First-principles data

NbMo in Cmmm, #65 by PET-OMat-S (machine-learned potential) → volume per atom 17 Å³ per atom